DFT results

MgSn3O4, neutral Sn-site vacancy (VSn) (site 1 of 2) in a sheet, 32-atom supercell; GGA-PBEsol; net μ_spin per cell 2 μB; highest spin moment of any atom 0.120 μB